Calculations on restructured a-Si3N4 with NH2 and NH groups after substituting Cl for 2.6 NH2 groups per nm² (periodic surface cell, 1.16 nm² in area) with r²SCAN+rVV10 (remark: one patch of a glass that a learned potential made) yield an E_vac(modified) − E_vac(unmodified), each relative to the potential deep in the slab of 0.90 eV. With RPBE//r²SCAN+rVV10, we obtain for a rearranged form of amorphous SiO2 with free OH, after adsorbing 0.7 HCl per nm² (1.45 nm² cell) (remark: a rebuilt layer, which a real surface needn't reach; one patch of a glass that a learned potential made) an E_vac(modified) − E_vac(unmodified), each relative to the potential deep in the slab of 0.23 eV. With HSE06//r²SCAN+rVV10, we obtain for InGaZnO4 (amorphous, initially bare) after 2-for-1 substitution of F for O at 7.7 O sites per square nanometer (periodic surface cell, 1.16 nm² in area) (remark: a rebuilt layer, which a real surface needn't reach; one patch of a glass that a learned potential made) an E_vac(modified) − E_vac(unmodified), each relative to the potential deep in the slab of 1.32 eV. Calculations on the (-111) surface of monoclinic HfO2, bare at first, after ligand exchange of 1.5 O per nm² at a ratio of 2 Cl per O (periodic surface cell, 1.31 nm² in area) with HSE06//r²SCAN+rVV10 yield an E_vac(modified) − E_vac(unmodified), each relative to the potential deep in the slab of 0.61 eV. With HSE06//r²SCAN+rVV10, we obtain for a wurtzite ZnO(0001) slab prefluorinated with 5.6 bridge-site F/nm² and then modified by substituting 2 F for each of 3.7 O/nm² (periodic surface cell, 1.08 nm² in area) (remark: the polar slab has an unscreened field) an E_vac(modified) − E_vac(unmodified), each relative to the potential deep in the slab of 0.75 eV. Calculations on O/ML-MoS2 at 11.5 O per nm² (periodic surface cell, 1.40 nm² in area) with RPBE//r²SCAN+rVV10 (remark: a rebuilt layer, which a real surface needn't reach) yield an E_vac(modified) − E_vac(unmodified), each relative to the potential deep in the slab of 1.19 eV. Calculations on initially unpassivated, dimerized germanium (100) in the buckled p(2×2) structure, after taking up 1.6 HF per nm² by adsorption (periodic surface cell, 1.28 nm² in area) with HSE06//r²SCAN+rVV10 (remark: r2SCAN+rVV10 missed its lab check on level shifts) yield an E_vac(modified) − E_vac(unmodified), each relative to the potential deep in the slab of 0.59 eV. Calculations on AlN(10-10), with one OH on each top Al and one H on each top N, after adsorbing 8.6 HF per nm² (periodic surface cell, 0.93 nm² in area) with rev-vdW-DF2//r²SCAN+rVV10 (remark: a rebuilt layer, which a real surface needn't reach; the starting surface has a lower form) yield an E_vac(modified) − E_vac(unmodified), each relative to the potential deep in the slab of -1.76 eV.